DFT results

Within r²SCAN, Ga2SSi (I-42d) (+1% uniaxial strain parallel to [100]) is found to have a c-axis length of 11.21 Å, a D_calc of 3.837 g cm⁻³, an avg. NN distance rNN of 2.394 Å, a shortest S nearest-neighbour distance of 2.444 Å, a maximum distance from S to its first-shell neighbors of 2.450 Å and an average transverse strain of -0.326 %.
MgO2Sn (I4mm) ((100) biaxial strain, ε = -0.5%) was studied in HSE06+D3, where its c-axis length equals 9.189 Å, its D_calc equals 4.380 g cm⁻³, its avg. NN distance rNN equals 2.046 Å, its shortest O nearest-neighbour distance equals 2.009 Å and its maximum distance from O to its first-shell neighbors equals 2.150 Å.
AuCa2Co3 (R-3m) ((10-10) biaxial strain, ε = +1%) was studied in r²SCAN, where its c-axis length equals 14.07 Å, its D_calc equals 7.244 g cm⁻³, its avg. NN distance rNN equals 2.711 Å, its shortest Co nearest-neighbour distance equals 2.520 Å, its maximum distance from Co to its first-shell neighbors equals 3.356 Å and its lattice strain Δd/d0 of the (10-10) planes equals -0.686 %.
Within r²SCAN, SrAg2Ga (R-3m) (+1.6% uniaxial strain along [1-100]) is found to have a c-axis length of 16.02 Å, a D_calc of 6.305 g cm⁻³, an avg. NN distance rNN of 2.820 Å, a shortest Ga nearest-neighbour distance of 2.696 Å, a maximum distance from Ga to its first-shell neighbors of 2.744 Å and an average transverse strain of -0.464 %.
Within r²SCAN, Zn2AlBiO6 (R3) (-3% biaxial strain in the (11-20) plane) is found to have a c-axis length of 13.53 Å, a D_calc of 7.364 g cm⁻³, an avg. NN distance rNN of 1.934 Å, a shortest Zn nearest-neighbour distance of 1.966 Å and a lattice strain Δd/d0 of the (11-20) planes of 2.410 %.
Within r²SCAN, ordered Cd0.6Hg0.4Se (R3m) ((10-10) biaxial strain, ε = -0.5%) is found to have a c-axis length of 52.92 Å, a D_calc of 6.489 g cm⁻³, an avg. NN distance rNN of 2.657 Å, a shortest Hg nearest-neighbour distance of 2.669 Å, a maximum distance from Hg to its first-shell neighbors of 2.672 Å and a lattice strain Δd/d0 of the (10-10) planes of 0.556 %.
ILaNa2O6 (R-3) ((11-20) biaxial strain, ε = +1%) was studied in r²SCAN, where its c-axis length equals 14.24 Å, its D_calc equals 4.835 g cm⁻³, its avg. NN distance rNN equals 2.034 Å, its shortest La nearest-neighbour distance equals 2.386 Å, its maximum distance from La to its first-shell neighbors equals 2.410 Å and its lattice strain Δd/d0 of the (11-20) planes equals -0.733 %.
Within r²SCAN, CaLa2Zn (P4/mmm) (-1.6% biaxial strain in the (100) plane) is found to have a c-axis length of 8.948 Å, a D_calc of 4.769 g cm⁻³, an avg. NN distance rNN of 3.347 Å, a shortest Zn nearest-neighbour distance of 3.194 Å, a maximum distance from Zn to its first-shell neighbors of 3.194 Å and a lattice strain Δd/d0 of the (100) planes of 1.359 %.
ThOsH6 (R-3m) (+2% biaxial strain in the (10-10) plane) was studied in r²SCAN, where its c-axis length equals 11.86 Å, its D_calc equals 9.971 g cm⁻³, its avg. NN distance rNN equals 1.788 Å, its shortest Os nearest-neighbour distance equals 1.686 Å, its maximum distance from Os to its first-shell neighbors equals 1.687 Å and its lattice strain Δd/d0 of the (10-10) planes equals -1.151 %.
Within r2SCAN+D3(BJ), cinnabar (mercury(II) sulfide) (P3221) ((0001) biaxial strain, ε = +1%) is found to have a c-axis length of 9.494 Å, a D_calc of 7.892 g cm⁻³, an avg. NN distance rNN of 2.385 Å, a shortest S nearest-neighbour distance of 2.385 Å, a maximum distance from S to its first-shell neighbors of 2.385 Å and a lattice strain Δd/d0 of the (0001) planes of -0.640 %. As measured, unstrained HgS (cinnabar, P3121) has a = 4.16, c = 9.54 Å and a density of 8.187 g/cm³ (298 K, X-ray density).
FrInO2 (I-42d) (+1% uniaxial strain parallel to [100]) was studied in r²SCAN, where its c-axis length equals 8.481 Å, its D_calc equals 7.007 g cm⁻³, its avg. NN distance rNN equals 2.329 Å, its shortest O nearest-neighbour distance equals 2.061 Å, its maximum distance from O to its first-shell neighbors equals 2.064 Å and its average transverse strain equals -0.462 %.
zirconium sulfocarbide MAX phase ((10-10) biaxial strain, ε = +1.5%) was studied in r²SCAN, where its c-axis length equals 12.38 Å, its D_calc equals 5.937 g cm⁻³, its avg. NN distance rNN equals 2.418 Å, its shortest Zr nearest-neighbour distance equals 2.320 Å, its maximum distance from Zr to its first-shell neighbors equals 2.347 Å and its lattice strain Δd/d0 of the (10-10) planes equals -0.883 %. As measured, unstrained Zr2CS (MAX phase, P63/mmc) has a = 3.4, c = 12.13 Å. As measured, unstrained Zr2CS (P63/mmc) has a density of 6.2 g/cm³ (theoretical density from lattice parameters).
AuGa6La (P4/mmm) ((100) biaxial strain, ε = -2%) was studied in r²SCAN, where its c-axis length equals 7.556 Å, its D_calc equals 8.110 g cm⁻³, its avg. NN distance rNN equals 2.623 Å, its shortest Au nearest-neighbour distance equals 2.602 Å, its maximum distance from Au to its first-shell neighbors equals 2.657 Å and its lattice strain Δd/d0 of the (100) planes equals 2.127 %.
ordered Mg0.5Cd0.5I (P63/mmc) was studied in r²SCAN (remark: doubtful: two programs disagree under PBEsol), where its c-axis length equals 23.35 Å.
Within HSE06+D3, gamma-nitrogen (N) (at 2 GPa) is found to have a c-axis length of 4.925 Å, a D_calc of 1.403 g cm⁻³ and an avg. NN distance rNN of 1.101 Å. Experiment gives N2 (cubic, Pa-3) at ambient pressure a density of 1.03 g/cm³.
As5In6N (P31m) ((10-10) biaxial strain, ε = +1%) was studied in r²SCAN, where its c-axis length equals 6.915 Å, its D_calc equals 5.706 g cm⁻³, its avg. NN distance rNN equals 2.451 Å, its shortest As nearest-neighbour distance equals 2.606 Å, its maximum distance from As to its first-shell neighbors equals 2.712 Å and its lattice strain Δd/d0 of the (10-10) planes equals -0.784 %.
Within r²SCAN, trigonal BaSi2 (P-3m1) (+0.75% biaxial strain in the (10-10) plane) is found to have a c-axis length of 5.418 Å, a D_calc of 4.148 g cm⁻³, an avg. NN distance rNN of 2.736 Å, a shortest Ba nearest-neighbour distance of 3.323 Å, a maximum distance from Ba to its first-shell neighbors of 3.327 Å and a lattice strain Δd/d0 of the (10-10) planes of -0.459 %. Measurements on BaSi2 (high-pressure form, EuGe2 type, P-3m1) find a = 4.047, c = 5.33 Å (X-ray diffraction) and a density of 4.26 g/cm³.
Within r²SCAN, AlCo2Si2 (P-3m1) ((10-10) biaxial strain, ε = -0.75%) is found to have a c-axis length of 4.549 Å, a D_calc of 5.606 g cm⁻³, an avg. NN distance rNN of 2.256 Å, a shortest Si nearest-neighbour distance of 2.231 Å, a maximum distance from Si to its first-shell neighbors of 2.763 Å and a lattice strain Δd/d0 of the (10-10) planes of 0.462 %.
Within r²SCAN, Al3Pd2Y (P6/mmm) ((10-10) biaxial strain, ε = -1.5%) is found to have a c-axis length of 4.141 Å, a D_calc of 6.186 g cm⁻³, an avg. NN distance rNN of 2.663 Å, a shortest Al nearest-neighbour distance of 2.578 Å, a maximum distance from Al to its first-shell neighbors of 2.694 Å and a lattice strain Δd/d0 of the (10-10) planes of 1.171 %.
Within r²SCAN, GeTe2 (P-3m1) (remark: doubtful) is found to have a c-axis length of 5.519 Å.
Na2GeN2 (I4/mmm) (-0.75% biaxial strain in the (100) plane) was studied in HSE06, where its c-axis length equals 12.40 Å, its D_calc equals 2.981 g cm⁻³, its avg. NN distance rNN equals 1.962 Å, its shortest Ge nearest-neighbour distance equals 1.681 Å, its maximum distance from Ge to its first-shell neighbors equals 1.681 Å and its lattice strain Δd/d0 of the (100) planes equals 0.334 %.
ordered In0.25Al0.75Sb (I-42m) ((100) biaxial strain, ε = +1%) was studied in r²SCAN, where its c-axis length equals 12.65 Å, its D_calc equals 4.562 g cm⁻³, its avg. NN distance rNN equals 2.701 Å, its shortest In nearest-neighbour distance equals 2.829 Å, its maximum distance from In to its first-shell neighbors equals 2.829 Å and its lattice strain Δd/d0 of the (100) planes equals -0.976 %.
Within HSE06, Cs2H9Mg3Rb (R-3m) (-3% uniaxial strain parallel to [11-20]) is found to have a c-axis length of 22.25 Å, a D_calc of 3.025 g cm⁻³, an avg. NN distance rNN of 2.197 Å, a shortest Rb nearest-neighbour distance of 2.984 Å, a maximum distance from Rb to its first-shell neighbors of 3.191 Å and an average transverse strain of 0.536 %.
Within r²SCAN, AsF6K2Tl (R3) (remark: doubtful: two programs disagree under PBEsol) is found to have a c-axis length of 14.66 Å.